An O atom (neighbours Ga at 1.92 Å (which has 5 O), Zn at 1.98 Å (5 O), Zn at 1.98 Å (4 O), Ga at 2.14 Å (4 O); 2.7 Å from the defect) at an O vacancy (charge 0; the missing O was bonded to 1 In, 1 Ga and 2 Zn; nearest metals Ga at 1.7 Å, In at 1.9 Å, Zn at 2.0 Å, Zn at 2.6 Å and Ga at 2.8 Å) in amorphous In-Ga-Zn-O (In:Ga:Zn = 2:1:3) (1 eV broadening, energy scale calibrated to ZnO's measured peak) was studied in LAK with a full core hole on r2SCAN geometries (remark: such values missed their lab check; a learned potential made the glass; it may ionize in a larger cell), where its O K-edge onset energy (σ = 0.25 Mb) equals 531.81 eV, its centre of gravity of the oxygen K-edge X-ray absorption spectrum over 528–548 eV equals 539.06 eV, its O K-edge XANES peak energy (peak 1 of 3) equals 533.1 eV, its position of the 2nd of 3 oxygen K-edge absorption peaks equals 540.3 eV and its O K-edge absorption peak energy (3rd of 3 peaks) equals 542.4 eV.